Simulation summary

| Formula | System | Method | Remark | Average effective coordination number (ECN) of silicon atoms | Average Si bond length [angstrom] | Average q<sub>Bader</sub>(Si) [e] | Mean change of the bond vectors well away from the dopants [angstrom] |
|---|---|---|---|---|---|---|---|
| a free-standing (111) film of 6 cation layers cut from polar orthorhombic (Pca21) ZrO2 | polar axis c, 1×2 cell, with 2 × (OH⁻ added on the positive face and H⁺ added on the negative face), doped with 1 Si for Zr per 92 Å² cell, dopants in the outermost cation layer at the polarization's positive face | r²SCAN+rVV10 | not checked against measurements; includes a lasting rearrangement of the host | 4.0 | 1.640 | 3.19 | 0.01 |